DFT results

Within r2SCAN, Ag7CoCr8Zr8S32 (space group Fmm2, orthorhombic) (remark: the magnetic order is undecided) is found to have a magnetic moment of 0.00 μB/atom.